When monoclinic LaPd (space group P2_1/m) is calculated with TM, the calculated band gap is 0.00 eV.
When an orthorhombic Zn5Se2Te3(1 0 0) slab (space group Imm2) (8.3-Å-thick slab) is calculated with DFT (PBEsol), the ionization potential is 5.38 eV.
When cubic LuTi7Co8 (space group Fd-3m) (two widely spaced dopants) is calculated with rVV10 (remark: doubtful), the net spin moment of the cell is 12.86 μB.
We ran DFT-LDA on the (100) surface of Y3Ir (space group Pnma) (7.2 Å film) (remark: doubtful: it includes the strain energy of another functional's geometry) and found that its surface energy is 1.54 J/m2.
When a Tl_In center in tetragonal InGaSn2 (space group P4/mmm) (substituted fraction x = 1/8) is calculated with DFT (PBEsol) (remark: doubtful: the cells may differ in a second way, such as a distortion that only some of them made, so their differences needn't come from the stated change), the density of states within about 0.4 eV of the Fermi level is 0.477 states/eV per atom.
We ran r2SCAN meta-GGA on a monoclinic Sr3Au4Al2(0 1 0) slab (space group C2/m) (4.6-Å-thick slab) and found that its work function is 3.08 eV.
When an Ag_i[0] center in tetragonal Ba2PdAg3Sb4 (space group P-4m2) (supercell size: 30 atoms) is calculated with r2SCAN meta-GGA (remark: doubtful), the density of states within about 0.4 eV of the Fermi level is 0.350 states/eV per atom.
When monoclinic KH3Cu2P2O8F2 (space group C2/m) is calculated with SCAN+rVV10, the largest spin moment on one atom is 0.746 μB.
We ran DFT (PBEsol) on a tetragonal Sc4RhPd3(1 1 0) slab (space group P4/mmm) (6.8-Å-thick slab) and found that its calculated band gap is 0.00 eV.
We ran rev-vdW-DF2 on a Se_Sn[0] center in orthorhombic HgSnSe (space group Cmme) (supercell size: 24 atoms) (remark: doubtful: the cell's symmetry or starting geometry may have kept it from a lower structure) and found that its density of states within about 0.4 eV of the Fermi level is 0.277 states/eV per atom.
When a V_Se[0] center (site 2 of 2) in monoclinic Y4GaTeSe2 (space group P2/m) (supercell size: 32 atoms) is calculated with DFT (PBEsol), the density of states within about 0.4 eV of the Fermi level is 0.447 states/eV per atom.
When Hf2NiC (space group Cmcm) is calculated with HSE06 hybrid DFT, the density of states within about 0.2 eV of the Fermi level is 0.298 states/eV per atom.
When Np4S3O (space group Pm-3m) is calculated with r2SCAN meta-GGA, the formation energy is -2.00 eV/atom.
When a Zn_Al center in trigonal Sr3ZrAl2O9 (space group P-3m1) (substituted fraction x = 1/4) is calculated with HSE06 hybrid DFT, the density of states within about 0.4 eV of the Fermi level is 0.452 states/eV per atom.
When an Au_Pd[0] center in tetragonal Pd2AuZn3 (space group P4/mmm) (supercell size: 24 atoms) is calculated with r2SCAN meta-GGA, the mean outward shift of the defect site's first shell of neighbours is 0.034 Å and the largest shift of a host atom is 0.170 Å.
We ran r2SCAN+SOC on a monoclinic Ir7Rh3(0 1 0) slab (space group C2/m) (5.7-Å-thick slab) and found that its density of states within about 0.2 eV of the Fermi level is 1.284 states/eV per atom.
We ran HSE06 hybrid DFT on a trigonal MgAgCl3(10-10) slab (space group P-31m) (5.7-Å-thick slab) and found that its calculated smallest direct gap is 4.849 eV.
When Ni2Pd4Ge3 (space group Amm2) is calculated with r2SCAN meta-GGA, the density is 9.948 g/cm³, the mean distance to the nearest neighbour is 2.469 Å, the lattice constant a is 3.210 Å, the lattice constant b is 11.79 Å, the lattice constant c is 6.716 Å and the mean distance from Pd to its 4 nearest neighbours is 2.513 Å.
We ran rev-vdW-DF2 on monoclinic In3GaSb4Se4Te8 (space group Pm) and found that its mean distance from In to its 6 nearest neighbours is 2.963 Å and its mean distance from Ga to its 6 nearest neighbours is 2.965 Å.
When a Mo_S[0] center (next to 1 Re and 2 Ta) in a sheet of TaMoReS6 (supercell size: 27 atoms) is calculated with DFT-LDA, the net spin moment of the cell is 2 μB and the largest spin moment on one atom is 1.483 μB.
When a Sn_Sb center in rhombohedral Ca2BiSbO6 (space group R-3) (substituted fraction x = 1/4) is calculated with optB88-vdW (remark: doubtful), the net spin moment of the cell is 0.403 μB and the largest spin moment on one atom is 0.025 μB.
We ran r2SCAN meta-GGA on a W_Ge center in wurtzstannite CZGS (substituted fraction x = 1/4) and found that its net spin moment of the cell is 2 μB and its largest spin moment on one atom is 1.094 μB.
We ran r2SCAN meta-GGA on the (11-20) surface of In2AlNAs2 (space group P3m1) (7.9 Å film) and found that its electron affinity is 4.44 eV.
We ran DFT (PBEsol) on a (100) film of NbW8 (about 10 Å thick, with Mo for the outermost W) and found that its mean distance to the nearest neighbour is 2.638 Å, its height between the outermost atoms is 7.663 Å and its distance from a replaced site to the nearest atom of the rest of the film is 2.544 Å.
When a V_Sb[0] center in tetragonal Ti5Ge2Sb (space group I4/mcm) (supercell size: 32 atoms) is calculated with DFT (PBEsol), the density of states within about 0.4 eV of the Fermi level is 1.135 states/eV per atom.
When a Ga_Mo center in Cr3Si-type Mo3Al (substituted fraction x = 1/24) is calculated with HSEsol, the density of states within about 0.4 eV of the Fermi level is 0.369 states/eV per atom.
When a V_Mn[0] center in Ruddlesden-Popper Sr3Mn2O7 (supercell size: 48 atoms, reference: pure elements) is calculated with r2SCAN+rVV10 (remark: not the ground state; doubtful: it includes the strain energy of another functional's geometry), the formation energy is 10.00 eV.
We ran DFT (PBEsol) on orthorhombic AgCu9 (space group Cmmm) and found that its elastic Debye temperature is 352.1 K.
We ran SG4 on a hexagonal Sr3IrN3(0001) slab (space group P6_3/m) (13.1-Å-thick slab) and found that its density of states within about 0.2 eV of the Fermi level is 0.827 states/eV per atom.
When the (001) surface of Pd4Al (space group P213) (13.2 Å film) is calculated with DFT-LDA, the work function is 4.93 eV.
When hexagonal LaAg2Sn (space group P6_3/mmc) is calculated with r2SCAN+SOC, the density of states within about 0.2 eV of the Fermi level is 0.676 states/eV per atom.
When a tetragonal LaPd4Ge2(0 0 1) slab (space group P4_2/mnm) (9.8-Å-thick slab) is calculated with DFT (PBEsol), the work function is 4.05 eV.